According to r²SCAN+rVV10+SOC, PbCdPF (P4/nmm) (remark: without LO-TO splitting) has an ω_max(Γ) of 296 1/cm.